Simulation summary

Calculations on a titanium substitutional on copper (Ti_Cu) in ilmenite-type CuVO₃ in R-3 (1 out of 8) with r²SCAN+D3(BJ)-ATM yield a cell spin magnetic moment of 3 μB and a largest local magnetic moment (spin contribution) of 0.786 μB.

With SG4, we obtain for Sc4SbTe3S in Cm a theoretical band gap Eg of 0.00 eV.

Calculations on a (001)-oriented Sc₅CN₄ surface in I4/m (slab thickness = 4.5 Å) with r2SCAN yield a work function Φ of 3.97 eV.

Calculations on AuAg2 in Immm with HSE06 yield an electronic DOS in a window of about ±0.4 eV centered on the Fermi energy of 0.248 states/eV per atom.